Calculated properties

A chlorine substitutional on sulfur (ClS) in KScS2 (R-3m) (1 out of 14) was studied in GAM, where its energy of substitution equals -0.05 eV.
LuAgTe2 (100) (P-421m) (3.4 Å slab) was studied in HISS, where its conduction band minimum below the vacuum level equals 3.89 eV.
The (001) surface of Hf2CoNi6 (C2/m) (17.8 Å film) was studied in PET-OMat-S (machine-learned potential), where its γ_surf equals 2.18 J/m2.
Within PET-MAD-S 1.6 (machine-learned potential), YRu4P2 (P42/mnm) is found to have a G_VRH of 55.30 GPa, an aggregate Young's modulus Y (VRH) of 150.9 GPa, a C11 of 262.8 GPa, a C12 of 196.9 GPa, a C13 of 114.2 GPa and a C33 of 294.5 GPa.